According to DFT-PBEsol, monoclinic ordered In0.125Ga0.375Al0.5P0.75As0.25 (space group Cm) has a directionally averaged hole effective mass (harmonic mean) of 0.235 m_e.

At the revPBE+SOC level, tetragonal ordered KAl0.5In0.5Te2 (space group I-42m) shows a directionally averaged hole effective mass (harmonic mean) of 0.680 m_e.

At the DFT-PBEsol level, Sc2TiSiO7 (space group Cm) (remark: doubtful) shows a directionally averaged hole effective mass (harmonic mean) of 4.707 m_e.

At the DFT (LDA) level, Sr4AlGa3Si4H4 (space group P3m1) (remark: doubtful: the gap is so narrow that the bands may be inverted) shows a directionally averaged hole effective mass (harmonic mean) of 0.606 m_e.

At the DFT-PBEsol level, orthorhombic CsRbSnIBr5 (space group Imm2) shows a directionally averaged hole effective mass (harmonic mean) of 0.859 m_e, a max. Γ phonon freq. (computed cell) of 204.7 1/cm and an energy of mixing ΔE_mix (reference states: CsRbSnI6 and CsRbSnBr6, both in space group F-43m) of 5.285 meV per atom.

According to r2SCAN+D3(BJ), monoclinic ordered GaTe0.25Se0.75 (space group P2/m) has a directionally averaged hole effective mass (harmonic mean) of 0.289 m_e.

According to vdW-DF-C09, monoclinic Mg4Zn2S3Te3 (space group Cm) has a directionally averaged hole effective mass (harmonic mean) of 0.440 m_e and an energy of mixing ΔE_mix (reference states: Mg2STe and Zn2STe, both in space group P3m1) of 2.956 meV per atom.

At the DFT (LDA) level, tetragonal ordered Ba3Si0.5Ge0.5O5 (space group I-42m) (remark: doubtful) shows a directionally averaged hole effective mass (harmonic mean) of 1.148 m_e.

According to rev-vdW-DF2, an atomically thin sheet of CdI2-type SnSe2 (1 layer) has a directionally averaged hole effective mass (harmonic mean) of 0.364 m_e.

At the vdW-DF-C09 level, an atomically thin sheet of rhombohedral ScCl3 (space group R-3) (3 layers) shows a directionally averaged hole effective mass (harmonic mean) of 4.445 m_e.

At the r2SCAN+D3(BJ) level, monoclinic BiSb3S6 (space group Cm) (remark: doubtful) shows a directionally averaged hole effective mass (harmonic mean) of 1.233 m_e.

At the PBE+D3(BJ) level, monoclinic ordered Hf0.75Zr0.25SSe (space group Pm) shows a directionally averaged hole effective mass (harmonic mean) of 0.719 m_e.

At the PBE+D3(BJ) level, orthorhombic MgZnSnO4 (space group Pmc2_1) shows a directionally averaged hole effective mass (harmonic mean) of 1.942 m_e.

According to DFT-PBEsol, orthorhombic HfZrSiN4 (space group I2_12_12_1) has a directionally averaged hole effective mass (harmonic mean) of 0.988 m_e.

According to DFT-PBE, tetragonal Sr4Zr2SnPbO12 (space group P4/m) (remark: doubtful) has a directionally averaged hole effective mass (harmonic mean) of 2.588 m_e.

According to DFT-PBE, SnGeSeTe (space group R3m) (remark: doubtful) has a directionally averaged hole effective mass (harmonic mean) of 0.168 m_e.

According to PBE+D3(BJ), monoclinic ZrSn2S6 (space group C2/m) has a directionally averaged hole effective mass (harmonic mean) of 0.515 m_e.

According to DFT-PBEsol, monoclinic Ag2CO3 (remark: doubtful) has a directionally averaged hole effective mass (harmonic mean) of 1.064 m_e.

At the DFT-PBEsol level, monoclinic NaSbO2 (space group C2/c) shows a directionally averaged hole effective mass (harmonic mean) of 0.855 m_e, a Hill shear modulus of 23.35 GPa, an E_VRH of 58.77 GPa, a Voigt-Reuss-Hill Poisson ratio ν_VRH of 0.258 and a v_L (polycrystal) of 3.841 km/s.

According to rVV10, rhombohedral ordered InSe0.5S0.5 (space group R3m) has a directionally averaged hole effective mass (harmonic mean) of 0.126 m_e.

At the DFT-PBEsol level, Sn5SiC6 (space group P31m) shows a directionally averaged hole effective mass (harmonic mean) of 0.351 m_e, a Hill shear modulus of 99.91 GPa, an E_VRH of 244.7 GPa, a max. Γ phonon freq. (computed cell) of 737.7 1/cm and an energy of mixing ΔE_mix (reference states: SiC and SnC, both in space group P63mc) of 23.78 meV per atom.

At the PBE+D3(BJ) level, an atomically thin sheet of tetragonal AuBr (space group P4_2/ncm) (3 layers) (remark: doubtful) shows a directionally averaged hole effective mass (harmonic mean) of 0.503 m_e.

According to DFT (LDA), rhombohedral ordered YSc0.5In0.5N2 (space group R3m) has a directionally averaged hole effective mass (harmonic mean) of 0.422 m_e.

At the rev-vdW-DF2 level, WMoS4 (space group Pmmn) shows a directionally averaged hole effective mass (harmonic mean) of 0.742 m_e.

According to DFT-PBE, rhombohedral InAlS3 (space group R3c) has a directionally averaged hole effective mass (harmonic mean) of 0.689 m_e.

According to DFT (LDA), monoclinic ordered CdSe0.5S0.25Te0.25 (space group Pm) (remark: doubtful: the gap is so narrow that the bands may be inverted) has a directionally averaged hole effective mass (harmonic mean) of 0.109 m_e.

At the DFT-PBE level, rhombohedral ordered Na0.5Li0.5Ta0.75Nb0.25O3 (space group R3) shows a directionally averaged hole effective mass (harmonic mean) of 2.442 m_e.

At the r2SCAN+rVV10 level, an atomically thin sheet of monoclinic Sn3S2Se4 (space group Cm) (2 layers) shows a directionally averaged hole effective mass (harmonic mean) of 0.374 m_e.

According to DFT (r2SCAN), rhombohedral BN has a directionally averaged hole effective mass (harmonic mean) of 0.943 m_e.

According to r2SCAN+D3(BJ), a sheet of ScAgP2S6 (space group P-31c) (2 layers) (remark: doubtful) has a directionally averaged hole effective mass (harmonic mean) of 2.405 m_e.

According to DFT-PBE, Na3Ag2Cl5 (space group R-3m) (remark: doubtful) has a directionally averaged hole effective mass (harmonic mean) of 1.830 m_e.

At the rSCAN level, an atomically thin sheet of orthorhombic GeS (space group Pnma) (1 layer) (remark: doubtful) shows a directionally averaged hole effective mass (harmonic mean) of 0.755 m_e.